Simulation summary

When Cd3TeO6 (P21/c) is calculated with HSE06, the calculated band-gap energy is 2.38 eV.